the reaction Al(CH3CH(CH2)CH3)2(CH2CHCH2)* → Al(CH3CH(CH2)CH3)(CH2CHCH2)* + CH3CH(CH2)CH3* on Al/Ni-terminated NiAl(110) was studied in rev-vdW-DF2 (remark: this method puts whole depositions too far uphill), where its surface reaction energy ΔE, each adsorbate in its own cell equals -0.01 eV.